Calculated properties

HgOsO4 (C2/c) by r2SCAN+rVV10 → Hg 5d PDOS at EF (states/eV/Hg atom) 0.008, Os 5d PDOS at EF (states/eV/Os atom) 0.89, O 2p PDOS at EF (states/eV/O atom) 0.29
Pt₂AuIn (I4/mmm) by r2SCAN → resistivity × MFP, worst axis 15.9 ×10⁻¹⁶ Ω m²
ScHfPt₂ (Cmcm) by r2SCAN → resistivity × MFP, worst axis 43.9 ×10⁻¹⁶ Ω m²
C₂₀H₁₆N₁₄Ni (P1̄) by r2SCAN+rVV10 → number of 3d electrons per nickel atom in filled states 8.3, occupied Ni 3d band center relative to the valence band maximum -1.79 eV, number of 2p electrons per carbon atom in filled states 2.4, occupied C 2p band center relative to the valence band maximum -5.41 eV, number of 2p electrons per nitrogen atom in filled states 3.3, occupied N 2p band center relative to the valence band maximum -4.13 eV